Calculated properties

With PET-MAD-S 1.6 (machine-learned potential), we obtain for Rh3CaGe2 (space group P6/mmm, hexagonal) (-1% uniaxial deformation along [0001]) a cell volume per atom of 17.1 Å3/atom.
With MACE-MPA-0+D3(BJ) (machine-learned potential), we obtain for lutetium niobate (LuNbO4) (space group I41/amd, tetragonal) a cell volume per atom of 14.1 Å3/atom.